Simulation summary

compound	space group	system	theory	remark	result
Ti3CoRh2	#123	-	hybrid DFT (HSE06)	doubtful	spin polarisation in the vicinity of the Fermi level 18.71 %
orthorhombic antimony(III) selenide	-	(010) in-plane biaxial strain of -2%	SevenNet-0+D3(BJ) (machine-learned potential)	-	wavenumber of the lowest-lying optical phonon at the Brillouin zone centre (negative if imaginary) 19.94 1/cm
YTiCu2	#123	in the YTiRu2 lattice	vdW-DF-cx	-	net magnetization 0.17 μB/atom
MnAs2	#58	-	PET-OMat-S (machine-learned potential)	without LO-TO splitting	top zone-centre optical mode 330 1/cm